Calculated properties

PtPdGeSi (Pmn21, No. 31)
functional: MACE-MPA-0 (machine-learned potential)
compression modulus: 143 GPa

Al3NiPd (P3m1, No. 156)
functional: LDA
compression modulus: 149 GPa